| compound | system | method | remark | energy of the saddle point relative to the starting site, without zero-point energy [eV] |
|---|---|---|---|---|
| inward diffusion of H at the Al-terminated Al3Ta(110) surface | 1.4 H atoms/nm², from its most stable site up to 2.15 Å deep to that 2.15 to 5 Å deep | RPBE on rescaled rev-vdW-DF2 geometries | not checked against measurements; a lower minimum on the outer side makes the barrier from there higher; not the effective barrier, as the route passes a lower minimum that would trap the atom | 0.35 |
| outward migration of O at the CsCl-structured RuSi(110) surface with mixed Ru/Si termination | least tightly bound of 7 adsorbed O per cell (9.6 per nm²), returning to its most stable surface site from its most stable site up to 2.15 Å below, with the others kept on the surface | rev-vdW-DF2 | not checked against measurements; the layer reconstructs the surface, and other reconstructions may be lower; a whole plane shifted sideways, so it may depend on the slab's size; metastable, as a structure with another adatom moved lies lower; the saddle leads to a state with another adatom moved; not the effective barrier, as the route passes a lower minimum that would trap the atom | 0.41 |
| inward boron diffusion at NbSi2(10-12) (Si-terminated) | 1.0 B atoms/nm², from the lowest-energy site within 2.15 Å below the surface to the lowest-energy site at a depth of 2.15–4.3 Å | BEEF-vdW on rescaled rev-vdW-DF2 geometries | not checked against measurements; a lower minimum on the outer side makes the barrier from there higher; the saddle leads to a state with a displaced host atom; not the effective barrier, as the route passes a lower minimum that would trap the atom | 1.62 |
| outward S diffusion at RuAl(110) (Al/Ru termination) | 1.3 × 10¹⁴ S atoms/cm², migration from the most favorable site 2.15–4.3 Å deep to the most favorable one no deeper than 2.15 Å | BEEF-vdW on rescaled rev-vdW-DF2 geometries | not checked against measurements; metastable, as a structure with a displaced host atom lies lower; the saddle leads to a state with a displaced host atom; not the effective barrier, as the route passes a lower minimum that would trap the atom | 0.72 |
| N diffusion into the Al/Rh-terminated RhAl(110) surface | 1.3 N atoms/nm², from the lowest-energy site within 2.15 Å below the surface to the lowest-energy site at a depth of 2.15–4.3 Å | BEEF-vdW on rescaled rev-vdW-DF2 geometries | not checked against measurements; not the effective barrier, as the route passes a lower minimum that would trap the atom | 1.08 |
| outward N diffusion at NiSi(010) (Ni/Si termination) | b < a < c setting, least strongly bound atom of a 5.2 nm⁻² N adlayer (3/cell), the rest staying adsorbed, lowest-energy site 2.15–4.3 Å deep → lowest-energy site ≤ 2.15 Å deep | RPBE on rescaled rev-vdW-DF2 geometries | not checked against measurements; not the effective barrier, as the route passes a lower minimum that would trap the atom | 1.00 |
| inward diffusion of B at the Ir(100) surface | 1.7 B atoms/nm², from its most stable site up to 2.15 Å deep to that 2.15 to 4.3 Å deep | r2SCAN+rVV10 on rescaled rev-vdW-DF2 geometries | not checked against measurements; the real surface reconstructs, unlike this one; a host atom moved far off its site; the saddle leads to a state with a displaced host atom; not the effective barrier, as the route passes a lower minimum that would trap the atom | 1.72 |
| outward migration of phosphorus at the Si-terminated (112) face of tetragonal WSi2 | 1.2 × 10¹⁴ P atoms/cm², migration from the most favorable site 2.15–4.3 Å deep to the most favorable one no deeper than 2.15 Å | RPBE on rescaled rev-vdW-DF2 geometries | not checked against measurements; metastable, as a structure with a displaced host atom lies over 1 eV lower; the saddle leads to a state with a displaced host atom; not the effective barrier, as the route passes a lower minimum that would trap the atom | -0.01 |
| N diffusion toward the bulk at the Ru(10-11) surface | N coverage 4.5 nm⁻² (3 per cell), least strongly bound atom, lowest-energy subsurface site at depth ≤ 2.15 Å → lowest-energy site at depth 2.15–4.3 Å, others stay on the surface | RPBE on rescaled rev-vdW-DF2 geometries | not checked against measurements; not the effective barrier, as the route passes a lower minimum that would trap the atom | 1.81 |
| O diffusion into the Co/Si-terminated CoSi(100) surface | O coverage 5.1 nm⁻² (4 per cell), least strongly bound atom, lowest-energy subsurface site at depth ≤ 2.15 Å → lowest-energy site at depth 2.15–4.3 Å, others stay on the surface | BEEF-vdW on rescaled rev-vdW-DF2 geometries | not checked against measurements; magnetic, but relaxed without spin; not the effective barrier, as the route passes a lower minimum that would trap the atom | 2.16 |
| F migration (outward) at Al3Ti(110) (Al termination) | initial state: most stable site 2.15–5 Å deep, final state: most stable subsurface site down to 2.15 Å, moving atom: the most weakly adsorbed of 4 F per cell (5.7 nm⁻²), others remain adsorbed | RPBE on rescaled rev-vdW-DF2 geometries | not checked against measurements; not the effective barrier, as the route passes a lower minimum that would trap the atom | 0.06 |
| O migration (outward) at NiSi2(111) (Si termination) | least tightly bound of 3 adsorbed O per cell (5.9 per nm²), returning to its most stable surface site from its most stable site up to 2.58 Å below, with the others kept on the surface | r2SCAN+rVV10 on rescaled rev-vdW-DF2 geometries | not checked against measurements; the layer reconstructs the surface, and other reconstructions may be lower; a whole plane shifted sideways, so it may depend on the slab's size; the saddle leads to a state with a displaced host atom; not the effective barrier, as the route passes a lower minimum that would trap the atom | 0.15 |
| F diffusion toward the bulk at the Mo(100) surface | F coverage 10.1 nm⁻² (8 per cell), least strongly bound atom, lowest-energy subsurface site at depth ≤ 2.15 Å → lowest-energy site at depth 2.15–4.3 Å, others stay on the surface | RPBE on rescaled rev-vdW-DF2 geometries | not checked against measurements; not the effective barrier, as the route passes a lower minimum that would trap the atom | 1.30 |
| inward chlorine diffusion at TaSi2(10-12) (Si-terminated) | 1.0 Cl atoms/nm², from the lowest-energy site within 2.15 Å below the surface to the lowest-energy site at a depth of 2.15–4.3 Å | BEEF-vdW on rescaled rev-vdW-DF2 geometries | not checked against measurements; a host atom moved far off its site; metastable, as a structure with a displaced host atom lies over 1 eV lower; the saddle leads to a state with a displaced host atom; not the effective barrier, as the route passes a lower minimum that would trap the atom | 1.43 |
| N migration (outward) at NiAl(100) (Al termination) | least tightly bound of 7 adsorbed N per cell (10.6 per nm²), returning to its most stable surface site from its most stable site up to 2.15 Å below, with the others kept on the surface | RPBE on rescaled rev-vdW-DF2 geometries | not checked against measurements; metastable, as a structure with another adatom moved lies lower; not the effective barrier, as the route passes a lower minimum that would trap the atom | 2.90 |
| outward diffusion of B at the Si-terminated C49-TiSi2(021) surface | axes a < c < b, 1.2 B atoms/nm², from its most stable site up to 2.37 Å deep to that on the surface | RPBE on rescaled rev-vdW-DF2 geometries | not checked against measurements; the real surface would probably be partly covered by its own adatoms; metastable, as a structure with a displaced host atom lies lower; the saddle leads to a state with a displaced host atom; not the effective barrier, as the route passes a lower minimum that would trap the atom | 0.22 |
| out-diffusion of P toward the Mo/Si-terminated t-MoSi2(110) surface | areal density 1.9 P nm⁻², outward hop from the lowest-energy site between 2.15 and 4.3 Å deep to the lowest-energy on-surface site | RPBE on rescaled rev-vdW-DF2 geometries | not checked against measurements; metastable, as a structure with a displaced host atom lies over 1 eV lower; a lower route may have been missed; the saddle leads to a state with a displaced host atom; not the effective barrier, as the route passes a lower minimum that would trap the atom | 0.09 |
| inward diffusion of H at the TiN(100) surface | H_ads → H_sub for the weakest-bound of 7 adatoms per cell (9.8 atoms nm⁻²), minimum-energy sites, subsurface site taken within the first 2.15 Å, coadsorbates staying on the surface | rev-vdW-DF2 | not checked against measurements; metastable, as a structure with two adatoms bonded lies lower; the saddle leads to a state with another adatom moved; not the effective barrier, as the route passes a lower minimum that would trap the atom | 1.62 |